Relaxed structures from a DFT study of As on N's site next to interstitial N in GaN (P63mc)

They can include metastable forms and reference structures, such as a clean host or a free molecule. Learned potentials proposed many of the starting structures, and made any amorphous part.

A periodic cell (AsGa78N78, charge -1), relaxed in HSE06:
157
Lattice="11.1438 -2.7574 5.1846 -1.592 -8.2721 10.3692 6.3679 -5.5148 -10.3692" pbc="T T T"
N 7.95 -6.459 -8.418
Ga 6.361 -7.356 -7.773
N 6.352 -7.362 -5.836
N 9.556 -7.351 -5.829
N 12.745 -7.331 -5.848
N 4.756 -4.599 -5.817
Ga 6.347 -9.201 -5.237
Ga 7.935 -6.456 -5.209
Ga 4.778 -6.434 -5.181
Ga 11.161 -6.417 -5.223
N 6.355 -9.181 -3.292
N 12.76 -9.175 -3.267
N 7.955 -6.416 -3.272
N 11.179 -6.418 -3.277
N 9.564 -9.183 -3.244
N 15.917 -9.197 -3.234
N 4.858 -6.422 -3.234
N 3.176 -3.677 -3.22
N 6.359 -3.662 -3.226
Ga 7.923 -10.135 -2.72
Ga 11.194 -10.139 -2.689
Ga 9.565 -7.286 -2.71
Ga 4.806 -10.131 -2.608
Ga 14.329 -10.103 -2.578
Ga 6.413 -7.363 -2.604
Ga 12.73 -7.357 -2.59
Ga 15.9 -7.364 -2.587
Ga 4.776 -4.593 -2.59
Ga 7.94 -4.591 -2.582
N 7.883 -10.108 -0.807
N 11.208 -10.14 -0.767
N 9.535 -7.235 -0.789
N 4.765 -10.117 -0.658
N 6.398 -12.832 -0.636
N 14.339 -10.11 -0.633
N 3.216 -7.355 -0.624
N 6.382 -7.352 -0.649
N 12.718 -7.362 -0.631
N 4.781 -4.595 -0.636
N 7.942 -4.565 -0.641
N 11.148 -4.611 -0.618
N 3.197 -1.825 -0.633
Ga 9.525 -9.125 -0.497
Ga 14.34 -11.956 -0.015
Ga 4.787 -11.947 0
Ga 7.985 -11.866 0.028
Ga 11.155 -11.937 0.009
Ga 6.358 -9.198 -0.027
Ga 12.732 -9.203 0.008
Ga 11.118 -6.46 0.021
Ga 4.802 -6.434 0.018
Ga 7.959 -6.402 -0.019
Ga 14.309 -6.44 0.011
Ga 3.199 -3.666 0.001
Ga 6.358 -3.655 0
Ga 1.62 -0.876 0.002
As 9.794 -9.553 1.649
N 14.375 -11.97 1.948
N 3.129 -9.192 1.947
N 6.233 -9.21 1.914
N 7.909 -6.307 1.915
N 9.573 -3.684 1.945
N 6.336 -3.628 1.946
N 9.544 -14.666 1.957
N 11.281 -12.11 1.959
N 4.744 -11.963 1.957
N 7.877 -11.988 1.985
N 12.947 -9.206 1.959
N 1.605 -6.426 1.971
N 4.797 -6.442 1.967
N 11.139 -6.425 1.98
N 3.197 -3.671 1.956
Ga 12.834 -12.976 2.598
Ga 6.321 -12.915 2.604
Ga 9.557 -12.801 2.586
Ga 4.687 -10.12 2.59
Ga 14.474 -10.134 2.606
Ga 3.195 -7.358 2.582
Ga 6.428 -7.387 2.592
Ga 12.729 -7.382 2.607
Ga 1.613 -4.592 2.605
Ga 4.784 -4.601 2.585
Ga 11.175 -4.575 2.597
Ga 7.928 -4.512 2.577
Ga 3.193 -1.827 2.583
Ga 6.363 -1.8 2.572
Ga 11.567 -10.327 2.71
Ga 7.648 -10.206 2.783
Ga 9.481 -7.04 2.781
N 8.851 -8.757 3.002
N 14.341 -15.624 4.544
N 9.544 -12.854 4.543
N 4.728 -10.114 4.548
N 3.188 -7.367 4.529
N 4.786 -4.598 4.541
N 7.951 -4.552 4.532
N 6.322 -12.909 4.553
N 12.747 -12.884 4.553
N 1.574 -10.119 4.552
N 11.208 -10.132 4.586
N 6.389 -7.365 4.552
N 12.75 -7.341 4.563
N 1.602 -4.601 4.553
N 11.184 -4.54 4.55
N 7.793 -10.257 4.724
N 9.598 -7.12 4.734
Ga 9.478 -9.14 4.903
Ga 1.59 -6.456 5.14
Ga 12.748 -14.713 5.191
Ga 11.14 -11.963 5.206
Ga 14.327 -11.954 5.183
Ga 4.759 -11.95 5.189
Ga 3.158 -9.195 5.191
Ga 6.311 -9.198 5.244
Ga 12.763 -9.175 5.216
Ga 4.785 -6.453 5.151
Ga 7.934 -6.375 5.241
Ga 3.195 -3.677 5.163
Ga 9.562 -3.674 5.181
Ga 6.373 -3.646 5.158
Ga 7.922 -12.039 5.254
Ga 11.214 -6.357 5.259
N 9.54 -9.19 7.035
N 12.726 -14.711 7.145
N 11.127 -11.955 7.149
N 3.176 -9.186 7.145
N 1.6 -6.459 7.084
N 4.776 -6.459 7.098
N 7.956 -11.991 7.192
N 6.343 -9.184 7.182
N 7.932 -6.416 7.177
N 11.174 -6.428 7.194
Ga 7.978 -10.109 7.72
Ga 11.112 -10.092 7.719
Ga 9.547 -7.378 7.712
Ga 9.554 -12.879 7.803
Ga 12.706 -12.87 7.784
Ga 1.594 -10.111 7.782
Ga 4.762 -10.103 7.795
Ga 6.36 -7.353 7.798
Ga 0.023 -7.348 7.78
Ga 3.184 -7.344 7.774
N 4.767 -10.091 9.742
N 7.972 -10.116 9.699
N 11.139 -10.116 9.691
N 6.375 -7.358 9.739
N 9.547 -7.371 9.689
N 3.183 -7.32 9.733
Ga 9.555 -9.199 10.341
Ga 7.963 -11.945 10.353
Ga 11.135 -11.944 10.363
Ga 3.184 -9.156 10.376
Ga 6.387 -9.2 10.351
N 11.161 -11.937 12.319
N 6.418 -9.263 12.304
N 9.577 -9.205 12.304
Ga 8.001 -10.137 12.958
